Computed values

With r²SCAN, we obtain for CdZnGeSe₄ (I-4) a mean atomic volume of 26 A^3/atom.

With r²SCAN+U, we obtain for NiAs-type MnTe a maximum magnetic moment on an individual atom of 4.54 Bohr magnetons, a μ_0M_s of 0.00 T and an E(lowest non-FM order) − E(FM) of -77 meV per magnetic atom. Measurements on it find an ordered moment of 5 μB (NiAs type, for Mn).

With rev-vdW-DF2, we obtain for chalcopyrite LiInTe₂ a mean atomic volume of 33 A^3/atom.

With PBEsol, with HSE06's band energies, we obtain for BeAl₂C₂ (R3m) (carriers: electrons) an acoustic-mode share of the resistance to electron transport, to the nearest 5 percent of 15 % and a DOS effective mass m*d of electrons with HSE06 band energies of 0.64 m_0.

Calculations on MgSb₂ (I4₁22) (temperature: 600, bands: hse06, carriers: electrons, doping: 19) with strained cells' levels (r²SCAN, without spin-orbit coupling) yield an electron deformation potential of 2.0 eV.

Calculations on CaAl₂O₄ (P2₁/m) with r²SCAN (remark: without LO-TO splitting) yield a maximum zone-center phonon frequency (no LO-TO splitting) of 703 cm^-1.

Calculations on Mg₄Ag₃AuSb₄ (I-4c2) with HSE06 yield a calculated minimum direct band gap of 0.31 eV.

Calculations on Cu₂TiTe₃ (Pmmn) with r²SCANh yield an enthalpy of formation of -0.5 eV per atom.